| Crystal | Case | Functional | Remark | E_b = [n E_adatom/slab − E_cluster/slab − (n − 1) E_slab]/n [eV] | Energy to remove one atom from the cluster as an isolated adatom [eV] | Energy required to break up into separate 2- and 2-atom clusters on the surface [eV] |
|---|---|---|---|---|---|---|
| 4-atom Ir cluster on the bare m-HfO2(-111) surface | most favorable adsorption geometry found, cluster unreacted with the surface | rev-vdW-DF2 | the same calculation in r2SCAN+rVV10 missed its lab check; rests on an intact structure that is metastable against reacting with the surface | 2.05 | 2.68 | 3.04 |